Crystal; Symmetry; Case; Functional; HSE06+SOC band gap of the bands used (negative for band overlap) [eV]
ordered Hg₀.₅Cd₀.₅Te; R3m, no. 160; temperature: 300, bands: hse06, doping: 20; r2SCAN's bands fitted to HSE06's (with spin-orbit coupling); 0.25
Cu2ZnTiS4; I-4; temperature: 300, bands: hse06, doping: 19; r2SCAN's bands fitted to HSE06's (with spin-orbit coupling); 1.79
pyrite-type NiAs₂; Pa3̄, no. 205; temperature: 600, bands: hse06, doping: 21; r2SCAN's bands fitted to HSE06's (with spin-orbit coupling); -0.51
realgar (As₄S₄); -; temperature: 600, bands: hse06, doping: 21; r2SCAN's bands fitted to HSE06's (with spin-orbit coupling); 2.25